YSeCl [Pmmn, no. 59], gap: HSE06, wavelength: 589, thickness: 500 by r2SCAN+D4 -> calculated Kane energy of the transition across the least direct gap 0.00 eV
Cs3Au3Sb2 [R-3m, no. 166] by r2SCAN+rVV10 -> calculated Kane energy of the transition across the least direct gap 1.19 eV, calculated height of the onset of absorption above the band gap 0.19 eV